r2SCAN meta-GGA run on zirconium disilicide in Cmcm, rearranged defect that replaces one Zr with B finished: distance from the B defect atom to the nearest Si site of the perfect lattice = 0.31 Å